Calculations on the reaction Hf* + 4 F* + 2 Htfac(g) → Hf vacancy + HfF2(tfac)2(g) + 2 HF(g) (tfac = trifluoroacetylacetonate) at a top Hf atom (originally bonded to 6 F) on HfF4(100) facet (1.52 nm^2 surface supercell) with r²SCAN+rVV10 (remark: this method missed its lab check on which materials etch) yield a net reaction energy per atom removed of 3.10 eV.
Calculations on the reaction Pb* + 2 F* + 2 C2H6(g) → Pb vacancy + Pb(C2H5)2(g) + 2 HF(g) at a top Pb atom (originally bonded to 7 F) on (111)-oriented β-PbF2 surface (1.35 nm^2 surface supercell) with ωB97M-V//r²SCAN+rVV10 (remark: r2SCAN+rVV10 missed its lab check on which materials etch; may include a rearrangement of the surface; the vacancy's form may be peculiar to r2SCAN+rVV10) yield a net reaction energy per atom removed of 5.93 eV.
Calculations on the reaction In* + 3 F* + 3 Hdmae(g) → In vacancy + In(dmae)3(g) + 3 HF(g) (dmae = 2-dimethylaminoethoxide) at a top In atom (originally bonded to 3 O and 3 F) on fluorinated In2O3(111) surface of the bixbyite phase at a F coverage of 3.4 nm⁻² (1.78 nm^2 surface supercell) with ωB97M-V//r²SCAN+rVV10 (remark: r2SCAN+rVV10 missed its lab check on which materials etch) yield a net reaction energy per atom removed of 5.74 eV.
Calculations on the reaction Ga* + 3 F* + 2 SiI4(g) → GaFI2(g) + 2 SiFI3(g) at the added Ga atom (originally bonded to 6 F) on GaF3(01-12) with one added GaF3 unit (2.01 nm² cell) with HSE06-D3(BJ)//r²SCAN+rVV10 (remark: r2SCAN+rVV10 missed its lab check on which materials etch) yield a net reaction energy per atom removed of 0.35 eV.
Calculations on the reaction Hf* + 4 F* + 2 Ga(NMe2)3(g) → Hf vacancy + HfF2(NMe2)2(g) + 2 GaF(NMe2)2(g) at a top Hf atom (originally bonded to 6 F) on HfOF2 (amorphous) (1.39 nm^2 surface supercell) with ωB97M-V//r²SCAN+rVV10 (remark: r2SCAN+rVV10 missed its lab check on which materials etch; one site of one small amorphous model) yield a net reaction energy per atom removed of 3.91 eV.
Calculations on the etch reaction SnF4(s) + 3 H2O(g) → SnF(OH)3(g) + 3 HF(g) of SnF4(s) (I4/mmm) with r²SCAN+rVV10 yield a net reaction energy per atom removed of 2.93 eV.
Calculations on the reaction Sc* + 3 F* + CH3COOH(g) → Sc vacancy + ScF2(CH3COO)(g) + HF(g) at a top Sc atom (originally bonded to 5 F) on fivefold-coordinated site on ScF3(100) (1.62 nm^2 surface supercell) with rev-vdW-DF2//r²SCAN+rVV10 (remark: r2SCAN+rVV10 missed its lab check on which materials etch; includes a rearrangement of the surface; the vacancy's form may be peculiar to r2SCAN+rVV10) yield a net reaction energy per atom removed of 4.63 eV.
With ωB97M-V//r²SCAN+rVV10, we obtain for the reaction Zr* + 4 F* + 2 THF(g) → ZrF4(THF)2(g) at the added Zr atom (originally bonded to 6 F) on β-ZrF4(100) with one added ZrF4 unit (1.54 nm² cell) (remark: not checked against measurements) a net reaction energy per atom removed of 0.07 eV.
Calculations on the reaction Y* + 3 Hacnac(g) → Y vacancy holding 3 H + Y(acnac)3(g) (acnac = 4-iminopent-2-en-2-olate) at a top Y atom (originally bonded to 5 O) on clean Y2O3(111), bixbyite (D5_3) structure (1.94 nm^2 surface supercell) with rev-vdW-DF2//r²SCAN+rVV10 (remark: r2SCAN+rVV10 missed its lab check on which materials etch) yield a net reaction energy per atom removed of -0.46 eV.
With r²SCAN+rVV10, we obtain for the reaction Cu* + 2 Cl* + 2 H(Me2amd)(g) → Cu vacancy + Cu(Me2amd)2(g) + 2 HCl(g) (Me2amd = N,N'-dimethylacetamidinate) at a top Cu atom (originally bonded to 4 Cl) on CuCl2(001) facet (1.67 nm^2 surface supercell) (remark: this method missed its lab check on which materials etch; a lower magnetic state may exist) a net reaction energy per atom removed of 4.16 eV.
Calculations on the reaction Zn* + 2 F* + CF3COOH(g) → Zn vacancy + ZnF(CF3COO)(g) + HF(g) at a top Zn atom (originally bonded to 5 F) on ZnF2(110) (1.65 nm² cell) with HSE06-D3(BJ)//r²SCAN+rVV10 (remark: r2SCAN+rVV10 missed its lab check on which materials etch) yield a net reaction energy per atom removed of 3.45 eV.
With HSE06-D3(BJ)//r²SCAN+rVV10, we obtain for the reaction Zr* + 4 F* + 2 Hacac(g) → Zr vacancy + ZrF2(acac)2(g) + 2 HF(g) at a top Zr atom (originally bonded to 6 F; already out on the surface, 6.4 Å from its lattice site) on ZrO2(-111) (monoclinic, fluorinated surface, 18.0 F/nm²) (1.33 nm² supercell with the surface rebuilt) (remark: r2SCAN+rVV10 missed its lab check on which materials etch; the last uptake includes an O atom's return to its site; the surface has many rebuilt forms, and lower ones may exist; the surface is metastable, as it has a lower form) a net reaction energy per atom removed of 2.03 eV.